near-interfacial C_i defect in an a-HfO2/a-InGaZn4O7 stack, 1.1 Å into the amorphous InGaZn4O7 from interface 2, bonded to 3 O at charge +4, bonded to 1 In + 2 O at charge 0 | HISS (remark: one site in one model; shallow levels aren't counted; its depth differs with its charge) | Fermi-level-independent charge state in the band gap of amorphous InGaZn4O7 4 e